r2SCAN+rVV10 predicts that initially bare W(110), after adsorbing 1.2 N per nm² (0.85 nm² cell) (remark: from a provisional projection) has a mean ICOHP for N-W pairs where the added N binds to 3 W of -5.48 eV and a mean BO(N–W) by ICOBI, added N bonded to 3 W of 0.77.